First-principles data

We ran mTASK on Ca2CdTe3 (space group No. 71) (on the lattice of Ca2MgTe3) and found that its conduction-band effective mass is 0.73 m₀. When CsLaS2 (space group No. 166) (+1.6% biaxial strain in the (11-20) plane, other dimensions held) is calculated with DFT-r2SCAN (remark: doubtful), the conduction-band effective mass is 0.59 m₀. We ran HSE06+D3 on C12H12P2S2 (space group P-1) (at 3 GPa) and found that its conduction-band effective mass is 1.17 m₀. When ScHTeSe (space group No. 36) is calculated with r2SCAN+D3(BJ), the conduction-band effective mass is 0.57 m₀. When Ag2SbScSe4 (space group No. 40) is calculated with EV93, the conduction-band effective mass is 0.91 m₀. When LaHfNO2 (space group No. 51) is calculated with DFT-r2SCAN (remark: doubtful: two programs disagree under PBEsol), the conduction-band effective mass is 0.56 m₀. We ran DFT-PBEsol on LiRhSi2O6 (space group No. 146) and found that its conduction-band effective mass is 2.23 m₀. We ran DFT-PBEsol on Ca3Sn2O7 (space group I4/mmm) and found that its conduction-band effective mass is 0.34 m₀. When 1T-Sc2CCl2 (space group No. 164) is calculated with LDA+U, the conduction-band effective mass is 0.45 m₀. We ran rVV10 on CH7N7O4 (space group No. 7) (+3.6% biaxial strain in the (001) plane, other dimensions held) (remark: doubtful) and found that its conduction-band effective mass is 6.75 m₀. When BaAl2ZrO6 (space group No. 14) (at 2.5 GPa) is calculated with DFT-r2SCAN, the conduction-band effective mass is 0.93 m₀. When GdYO4 (space group No. 8) is calculated with DFT-r2SCAN, the conduction-band effective mass is 1.52 m₀. When chalcopyrite AgAlS2 (space group I-42d) is calculated with DFT-HSE06, the conduction-band effective mass is 0.24 m₀. We ran mBEEF on Bi2In2Se3Te3 (space group No. 160) and found that its conduction-band effective mass is 0.28 m₀. In experiments on ZnTe (F-43m), the electron mass is 0.12 m_e (weighted average over directions). When wurtzite ZnTe (space group P63mc) is calculated with DFT-HSE06, the conduction-band effective mass is 0.12 m₀. We ran rMS-RPBEl on Li2HgSiSe3Te (space group No. 8) and found that its conduction-band effective mass is 0.18 m₀.